Simulation summary

| crystal | space group | system | theory | remark | hole effective mass (harmonic mean over directions) [m_e] |
|---|---|---|---|---|---|
| NaBaCeSbO6 | F-43m | -1.5% [111] uniaxial strain | DFT-PBEsol | doubtful | 1.858 |
| CdInAlO4 | R3m | - | PBEsol+U | - | 2.585 |
| YInN2 | P-3m1 | - | DFT-PBE | - | 0.442 |
| ordered Ba0.5Sr0.5HfO3 | P4/mmm | - | vdW-DF | doubtful | 1.237 |
| Ga8SnGeO16 | P-1 | - | SCAN | doubtful | 3.232 |
| ordered Sn0.2Ge0.2Si0.6 | Cm | - | vdW-DF-cx | - | 0.142 |
| HfTi3O8 | C2/m | - | DFT-PBE | - | 2.502 |
| ordered W0.75Mo0.25S0.5Se1.5 | P3m1 | -1.2% [11-20] uniaxial strain | rev-vdW-DF2 | - | 1.028 |
| BiSc2GaN4 | C2/m | - | DFT-PBEsol | - | 0.483 |
| PbCdCl4 | P2/m | - | DFT-PBE | - | 1.417 |
| Y2ScBN4 | Cm | - | revPBE | - | 1.762 |
| Mg3Al2N4 | C2/c | +1.2% [100] uniaxial strain | DFT (LDA) | doubtful | 1.543 |